DFT results

We ran DFT-PBEsol on antiperovskite AlCTi3 (remark: without LO-TO splitting) and found that its ω_max(Γ) is 713 1/cm.
When AlB7As8 [Imm2] is calculated with PET-MAD-S 1.6+D3(BJ) (machine-learned potential) (remark: without LO-TO splitting), the ω_max(Γ) is 1006 1/cm.